Simulation summary

HfMoSn2S8 (C2/m), at 1 GPa / r2SCAN+SOC / density of states within about 0.4 eV of the Fermi level 0.432 states/eV per atom
CoScZnZr (P4mm) / optB86b-vdW / density of states within about 0.4 eV of the Fermi level 0.829 states/eV per atom / spin polarisation near the Fermi level -0.34 % / largest spin moment on one atom 0.765 μB
PdTe2 (P-3m1) / DFT (PBEsol) / density of states within about 0.4 eV of the Fermi level 0.484 states/eV per atom
Ta4NbVN6 (P-6) / DFT-LDA / density of states within about 0.4 eV of the Fermi level 0.201 states/eV per atom
Ge₂Ru (I4/mcm) / r2SCAN-L / density of states within about 0.4 eV of the Fermi level 0.535 states/eV per atom
Y4HfZrZn6 (C2/m) / vdW-DF-cx / density of states within about 0.4 eV of the Fermi level 0.902 states/eV per atom
B₄PtRh₃ (C222) / DFT (PBEsol) (remark: doubtful: it relaxed to a cell whose proportions differ from the given one's by over 8%) / density of states within about 0.4 eV of the Fermi level 0.609 states/eV per atom / highest zone-centre vibration of the computed cell 711.6 cm⁻¹ / energy of mixing from PtB and RhB in the I4/mmm structure 44.44 meV/atom
NiSi₂Sr (C2/m) / DFT (PBEsol) / density of states within about 0.4 eV of the Fermi level 0.381 states/eV per atom
Mo₅Sc (P4/mmm) / HSE03 / density of states within about 0.4 eV of the Fermi level 0.696 states/eV per atom
Hf2TiN2 (C2/m) / DFT (PBEsol) / density of states within about 0.4 eV of the Fermi level 0.519 states/eV per atom / highest zone-centre vibration of the computed cell 546.0 cm⁻¹
Cr₅Cu (P2/m) / HSE12 / density of states within about 0.4 eV of the Fermi level 0.516 states/eV per atom
hexagonal B₂Nb / optB88-vdW / density of states within about 0.4 eV of the Fermi level 0.368 states/eV per atom
Ag₄O₃ (I4₁/amd) / HSE06 hybrid DFT / density of states within about 0.4 eV of the Fermi level 0.313 states/eV per atom
Cd₃Hg₄Mg₄Zn (P4̄3m), cell parameters taken from Mg₄ZnCd₃In₄ / HSE06 hybrid DFT / density of states within about 0.4 eV of the Fermi level 0.349 states/eV per atom
La2YFe3Si6 (C2/m) / HSE06 hybrid DFT / density of states within about 0.4 eV of the Fermi level 0.545 states/eV per atom
FeMn₂Ni₄Pt₂ (Immm) / BEEF-vdW (remark: not the ground state) / density of states within about 0.4 eV of the Fermi level 1.286 states/eV per atom / spin polarisation near the Fermi level 2.11 % / largest spin moment on one atom 3.096 μB
BiInSn (F4̄3m) / r2SCAN+rVV10+SOC (remark: doubtful) / density of states within about 0.4 eV of the Fermi level 0.412 states/eV per atom
PtGe (Imm2) / r2SCAN+SOC / density of states within about 0.4 eV of the Fermi level 0.434 states/eV per atom
CNZr₂ (P4mm) / HSE06 hybrid DFT / density of states within about 0.4 eV of the Fermi level 0.208 states/eV per atom
Mo₉NbW₂ (Immm), ε_biax = +1.5% in the (010) plane / HISS / density of states within about 0.4 eV of the Fermi level 0.390 states/eV per atom / mean in-plane stress, positive in tension 7.030 GPa
IrNb₆Pt (Pm3̄) / DFT-LDA / density of states within about 0.4 eV of the Fermi level 0.890 states/eV per atom / energy of mixing from Nb3Pt and Nb3Ir in the Pm-3n structure -3.570 meV/atom
CuMg₃Ni₂Y₆ (Cmmm) / AM05 / density of states within about 0.4 eV of the Fermi level 0.824 states/eV per atom
NiRhCo8 (P4/m) / DFT (PBEsol) / density of states within about 0.4 eV of the Fermi level 1.204 states/eV per atom / spin polarisation near the Fermi level -50.00 % / shear modulus (Hill average) 109.9 GPa / Young's modulus (Hill average) 285.2 GPa / highest zone-centre vibration of the computed cell 258.3 cm⁻¹ / largest spin moment on one atom 1.738 μB
NiPbSn₃ (C222₁) / rev-vdW-DF2 / density of states within about 0.4 eV of the Fermi level 0.512 states/eV per atom